DFT results

r2SCAN run on UCrGa₂ intermetallic in P2₁/m, no. 11 finished: average QTAIM atomic volume of U = 20.9 Å³, average QTAIM atomic volume of Cr = 12.9 Å³, average QTAIM atomic volume of Ga = 17.1 Å³
r2SCAN+rVV10 run on C₁₀H₈Au₂Br₆N₂ in C2/c, no. 15 finished: formation enthalpy = -0.08 eV/atom
r2SCAN+rVV10 run on sodium lithium neptunium bromide NaLi₂NpBr₈ in P-1, no. 2 finished: magnetic moment per atom = 0.00 Bohr magnetons per atom
r2SCAN run on CrNiSi in P-62m finished: Cr 3d PDOS at E_F (states/eV/Cr atom) = 0.62, Ni 3d PDOS at E_F (states/eV/Ni atom) = 0.25, Si 3p PDOS at E_F (states/eV/Si atom) = 0.17